With r²SCAN, we obtain for Fe$_{\mathrm{Al}}$ in monoclinic aluminum niobate (dopant: Fe, 25%) a M$_{tot}$ per cell of 5 Bohr magnetons and a largest local spin magnetic moment μ$_{spin}$ of 3.998 Bohr magnetons.
With TASK, we obtain for Re$_{\mathrm{Ta}}$ in trirutile-type magnesium tantalate (substituted fraction x = 1/8) a M$_{tot}$ per cell of 2.001 Bohr magnetons and a largest local spin magnetic moment μ$_{spin}$ of 1.815 Bohr magnetons.
Calculations on Se$_{\mathrm{Cl}}$ (site 2 of 3) in technetium trichloride in R$\bar{3}$m (substituted fraction x = 1/18) with r2SCAN+rVV10 yield a M$_{tot}$ per cell of 1 Bohr magnetons and a largest local spin magnetic moment μ$_{spin}$ of 1.039 Bohr magnetons.
With r²SCAN, we obtain for neutral V$_{\mathrm{Cd}}$ in CdZn$_{3}$S$_{3}$Se in P3m1 (32-atom supercell) (remark: doubtful: the moment doesn't fit the electron count, so bands are partly filled on this k-mesh) a M$_{tot}$ per cell of 0.974 Bohr magnetons and a largest local spin magnetic moment μ$_{spin}$ of 0.134 Bohr magnetons.
With optB88-vdW, we obtain for Ta substituting for W (5-fold site) in La2W2O9 in P-1 (1 in 4) a M$_{tot}$ per cell of 0.999 Bohr magnetons and a largest local spin magnetic moment μ$_{spin}$ of 0.400 Bohr magnetons.
Calculations on Nb$_{\mathrm{Zn}}$ (site 2 of 2) in 4H-zinc sulphide (substituted fraction x = 1/16) with r2SCAN+D3(BJ)-ATM yield a M$_{tot}$ per cell of 2.963 Bohr magnetons and a largest local spin magnetic moment μ$_{spin}$ of 1.649 Bohr magnetons.
Calculations on Te$_{\mathrm{Cl}}$ in thallium hexachloroplatinate in Fm$\bar{3}$m (substituted fraction x = 1/24) with PBEsol yield a M$_{tot}$ per cell of 1 Bohr magnetons and a largest local spin magnetic moment μ$_{spin}$ of 0.412 Bohr magnetons.
With r²SCAN, we obtain for neutral H$_{\mathrm{i}}$ in double perovskite LiLa$_{2}$RuO$_{6}$ (40-atom supercell) (remark: not the ground state) a M$_{tot}$ per cell of 11 Bohr magnetons and a largest local spin magnetic moment μ$_{spin}$ of 1.717 Bohr magnetons.
Calculations on N substituting for O (site 1 of 2) in SrZnO2 in Pna21 (1 in 16) with GAM yield a M$_{tot}$ per cell of 1 Bohr magnetons and a largest local spin magnetic moment μ$_{spin}$ of 0.601 Bohr magnetons.
Calculations on I$_{\mathrm{Cl}}$ (site 2 of 3) in K$_{2}$MnHgCl$_{6}$ in P$\bar{1}$ (substituted fraction x = 1/18) with r²SCAN (remark: not the ground state) yield a M$_{tot}$ per cell of 15 Bohr magnetons and a largest local spin magnetic moment μ$_{spin}$ of 4.497 Bohr magnetons.
With PBEsol, we obtain for Cd$_{\mathrm{Ga}}$ (site 2 of 3) in AgInGa$_{4}$Te$_{8}$ in C2 (dopant: Cd, 25%) (remark: doubtful) a M$_{tot}$ per cell of 0.390 Bohr magnetons and a largest local spin magnetic moment μ$_{spin}$ of 0.057 Bohr magnetons.
With r²SCAN, we obtain for Mn$_{\mathrm{Ga}}$ in β-gallium nitride (substituted fraction x = 1/16) a M$_{tot}$ per cell of 4 Bohr magnetons and a largest local spin magnetic moment μ$_{spin}$ of 3.475 Bohr magnetons.
Calculations on Sc$_{\mathrm{Hf}}$ in La$_{2}$Hf$_{3}$O$_{9}$ in I23 (substituted fraction x = 1/6) with PBEsol yield a M$_{tot}$ per cell of 0.999 Bohr magnetons and a largest local spin magnetic moment μ$_{spin}$ of 0.178 Bohr magnetons.
With r2SCAN+D4, we obtain for neutral V$_{\mathrm{N}}$ (site 1 of 4) in GaAl$_{2}$N$_{3}$ in C2/m (48-atom supercell) a M$_{tot}$ per cell of 1 Bohr magnetons and a largest local spin magnetic moment μ$_{spin}$ of 0.122 Bohr magnetons.
With r²SCAN, we obtain for In$_{\mathrm{Zn}}$ (site 2 of 2) in MgCdZnSe$_{3}$ in P3m1 (substituted fraction x = 1/6) (remark: doubtful: the moment doesn't fit the electron count, so bands are partly filled on this k-mesh) a M$_{tot}$ per cell of 0.778 Bohr magnetons and a largest local spin magnetic moment μ$_{spin}$ of 0.191 Bohr magnetons.
Calculations on neutral Ca$_{\mathrm{Sb}}$ in Ca$_{2}$MnSbO$_{6}$ in C2/m (40-atom supercell) with r²SCAN (remark: not the ground state) yield a M$_{tot}$ per cell of 13 Bohr magnetons and a largest local spin magnetic moment μ$_{spin}$ of 2.925 Bohr magnetons.
With r2SCAN+D3(BJ), we obtain for neutral In$_{\mathrm{Se}}$ (site 7 of 8) in In$_{7}$GaSe$_{8}$ in P3m1 (48-atom supercell) (remark: doubtful) a M$_{tot}$ per cell of 0.333 Bohr magnetons and a largest local spin magnetic moment μ$_{spin}$ of 0.041 Bohr magnetons.
Calculations on C$_{\mathrm{O}}$ (4-fold site) in fergusonite yttrium niobate in C2/c (substituted fraction x = 1/16) with PBEsol+SOC yield a M$_{tot}$ per cell of 2 Bohr magnetons, a largest local spin magnetic moment μ$_{spin}$ of 0.683 Bohr magnetons and a maximum absolute local orbital moment of 0.001 Bohr magnetons.
With PBEsol+SOC, we obtain for Co$_{\mathrm{In}}$ in chalcopyrite silver indium selenide (substituted fraction x = 1/8) (remark: doubtful: the moment doesn't fit the electron count, so bands are partly filled on this k-mesh) a M$_{tot}$ per cell of 2.647 Bohr magnetons, a largest local spin magnetic moment μ$_{spin}$ of 2.004 Bohr magnetons and a maximum absolute local orbital moment of 0.160 Bohr magnetons.
With HSE06, we obtain for C$_{\mathrm{P}}$ (site 2 of 2) in InGa$_{2}$PAs$_{2}$ in P3m1 (substituted fraction x = 1/8) (remark: doubtful) a M$_{tot}$ per cell of 0.000 Bohr magnetons and a largest local spin magnetic moment μ$_{spin}$ of 0.000 Bohr magnetons.
With PBEsol, we obtain for a neutral Sn vacancy in Sr6SiSn2 in P31m (27-atom cell) (remark: doubtful) a M$_{tot}$ per cell of 0.243 Bohr magnetons and a largest local spin magnetic moment μ$_{spin}$ of 0.007 Bohr magnetons.
With SOGGA, we obtain for neutral V$_{\mathrm{Cl}}$ in Fr$_{2}$HCl in R$\bar{3}$m (28-atom supercell) (remark: doubtful: the moment doesn't fit the electron count, so bands are partly filled on this k-mesh) a M$_{tot}$ per cell of 0.753 Bohr magnetons and a largest local spin magnetic moment μ$_{spin}$ of 0.013 Bohr magnetons.
With TM, we obtain for Ti substituting for Sc in MgScCrS4 in Imma (1 in 4) a M$_{tot}$ per cell of 13 Bohr magnetons and a largest local spin magnetic moment μ$_{spin}$ of 2.935 Bohr magnetons.
With r²SCAN, we obtain for Si substituting for P (site 2 of 4) in Ga5P4Sb in R3m (1 in 16) (remark: doubtful: the moment doesn't fit the electron count, so bands are partly filled on this k-mesh) a M$_{tot}$ per cell of 0.570 Bohr magnetons and a largest local spin magnetic moment μ$_{spin}$ of 0.056 Bohr magnetons.